* unsupported 6-cation-layer Hf0.5Zr0.5O2 (110) slab cleaved from the tetragonal P42/nmc phase, indexed on a 3.6 × 3.6 × 5.2 Å cell, Hf and Zr in alternate planes, with 1 HF taken up on each face per 26 Å² cell: r2SCAN+rVV10 (remark: not checked against measurements; it may have no barrier to the lower form; only metastable) ΔE above the lowest-energy configuration found for the same film 167 meV per cation
* a free-standing (001) film of 6 cation layers cut from tetragonal (P42/nmc) ZrO2, indexed on a 3.6 × 3.6 × 5.2 Å cell, with 2 NH3 taken up on each face per 26 Å² cell: r2SCAN+rVV10 (remark: not checked against measurements; it may have no barrier to the lower form; only metastable) ΔE above the lowest-energy configuration found for the same film 29 meV per cation